Q: What does LDA give for AlIn3O6 (#146)?
A: The computed E_g^dir is 2.024 eV.